Computed values

the 6-cation-layer rutile (P42/mnm) TiO2(110) slab in vacuum (2×1 cell, bare, doped with 2 Ga for Ti and 1 O vacancy per 38 Å² cell, dopants in the middle layers) was studied in r2SCAN on r2SCAN+rVV10 geometries (remark: not checked against measurements), where its solution energy (taking up β-Ga2O3 and giving off rutile TiO2) equals 0.900 eV per Ga and its unsigned change in vacuum-level step relative to the undoped film equals 0.37 eV. Within r2SCAN+rVV10, free-standing α-Al2O3 in the corundum structure (R-3c, (0001) slab, thickness = 7 cation layers) (indexed on a 4.8 × 4.8 × 13.0 Å cell, 2×2 cell, bare, doped with 1 Ga for Al per 78 Å² cell, dopants in the outermost cation layer) (remark: not checked against measurements) is found to have a solution energy (taking up β-Ga2O3 and giving off corundum) of -0.383 eV per Ga and a change in vacuum-level discontinuity on dopant incorporation (surface near the dopants minus remote surface) of -0.02 eV.